Calculations on PdRh2Hf (P4/mmm, tetragonal) with DFT (r2SCAN) yield a states at the Fermi level per eV per atom of its element (Hf 5d) of 0.32, a states at the Fermi level per eV per atom of its element (Rh 4d) of 1.06 and a states at the Fermi level per eV per atom of its element (Pd 4d) of 0.56.
With DFT (r2SCAN), we obtain for ScNaRbF5 (C2/c, monoclinic) a mean Bader basin volume (Rb) of 26.8 Å³, a mean Bader basin volume (Na) of 9.2 Å³, a mean Bader basin volume (Sc) of 8.1 Å³ and a mean Bader basin volume (F) of 17.9 Å³.
Calculations on MnNb2 (I4/mmm, tetragonal) with DFT (r2SCAN) yield a field gradient Vzz (Nb) of 1.69 ×10²¹ V/m², a field gradient's asymmetry (Nb) of 0.00, a quadrupole coupling size (Nb) of 13.0 MHz, a highest NQR line (Nb) of 2.17 MHz, a field gradient Vzz (Mn) of -0.96 ×10²¹ V/m² and a field gradient's asymmetry (Mn) of 0.00.
Calculations on Na2MoO6Se (P213, cubic) with DFT (r2SCAN) yield an electrons per atom (filled shells, Mo 4d) of 3.4, a band centre from the valence band top (filled shells, Mo 4d) of -3.47 eV, an electrons per atom (filled shells, Se 4p) of 2.1, a band centre from the valence band top (filled shells, Se 4p) of -4.34 eV, an electrons per atom (filled shells, O 2p) of 4.8 and a band centre from the valence band top (filled shells, O 2p) of -1.93 eV.
With DFT (r2SCAN), we obtain for ZnCuTiHf (F-43m, cubic) an interband ε2 (0.5 eV) of 31, an interband ε2 (0.75 eV) of 31, an interband ε2 (1 eV) of 28, an interband ε2 (1.25 eV) of 27, an interband ε2 (1.5 eV) of 21 and an interband ε2 (2 eV) of 13.
With r2SCAN+U, we obtain for MgCo5(P2O7)4 (P-1) a bulk over shear modulus of 1.87, a longitudinal sound speed of 5.07 km/s, a transverse sound speed of 2.83 km/s, a mean sound speed of 3.16 km/s, a Debye temperature of 398 K and a minimum lattice thermal conductivity of 1.1 W/(m K).
Calculations on FeNiSe4 (P21/c, monoclinic) with DFT (r2SCAN) yield a calculated band gap of 0.5 eV.
With DFT (r2SCAN), we obtain for Ir4MgB3 (Pmmm, orthorhombic) an interband ε2 (3 eV) of 15 and an interband ε2 (5 eV) of 11.
Calculations on Mo3KTe3 (P63/m, hexagonal) with r2SCAN+rVV10 yield a bulk modulus of 36 GPa.
Calculations on NaBaBi (P-62m) with r2SCAN+rVV10 yield a mean electron effective mass of 0.13 m_e.
With hybrid DFT (HSE06), we obtain for ScCo2CsCl8 (C2/m, monoclinic) a calculated band gap of 4.2 eV.
With r2SCAN shifted to the HSE06 gap, we obtain for RaSi6N8 (Imm2, orthorhombic) an onset of direct absorption at 1 per μm of 4.95 eV, a calculated onset above band gap of 0.38 eV, an onset of direct absorption at 10 per μm of 5.64 eV, a direct absorption at 589 nm of 0.00 per μm and an efficiency of an ideal solar cell 0.5 μm thick by direct absorption of 0.0 %.
Calculations on Sn2AgSc (P4/mmm, tetragonal) with DFT (r2SCAN) yield an electrons per atom (filled shells, Sn 5p) of 2.9 and a band centre from the Fermi level (filled shells, Sn 5p) of -3.32 eV.
With DFT (r2SCAN), we obtain for Sc4PdTe (Pnma) a net magnetic moment of 0.0 μB/atom.
Calculations on MoZnSr2O6 (Fm-3m, cubic) with DFT (r2SCAN) yield a gap slope with pressure of -16.6 meV/GPa, a calculated gap slope with log volume of 2.51 eV and a hydrostatic bulk modulus of 152 GPa.
Calculations on AgNiLaSi2 (P4/nmm, tetragonal) with DFT (r2SCAN) yield a mean Bader basin volume (La) of 20.4 Å³, a mean Bader basin volume (Ni) of 14.9 Å³, a mean Bader basin volume (Ag) of 19.1 Å³ and a mean Bader basin volume (Si) of 17.2 Å³.